r²SCAN predicts that SiB₅C(111) (C2/m) has a WF of 5.37 eV.